| Formula | Space group | Method | Remark | Result |
|---|---|---|---|---|
| Si3Ge2C | Imm2 | revTPSS | doubtful: it includes the strain energy of another functional's geometry | mixing enthalpy with respect to Imm2 Si5C and Imm2 Ge5C -34.58 meV/atom |
| HfZrMoAu | F-43m | PBEsol | - | heat of formation -0.3 eV per atom |
| MoTa2W3 | Cmm2 | r2SCAN+SOC | - | calculated band-gap energy 0.0 eV |
| AgSnCl3 | P1 | PBEsol | without LO-TO splitting | ω_max(Γ) 238 cm^-1 |
| Pt7Ni | Fm-3m | AM05 | - | heat of formation 0.0 eV per atom |
| SnSe2 (tin(IV) selenide) | R-3m | rVV10 | without LO-TO splitting | ω_max(Γ) 223 cm^-1 |
| Zn2Al2S2Se3 | P-3m1 | rVV10 | - | harmonic mean of the directional hole effective masses 0.416 mₑ; GH 21.40 GPa; modulus of elasticity (Hill average) 55.07 GPa; C11 100.5 GPa; C12 37.73 GPa |
| Sc2GaAl2N5 | I-4m2 | PBEsol | - | static dielectric constant ε0 11 |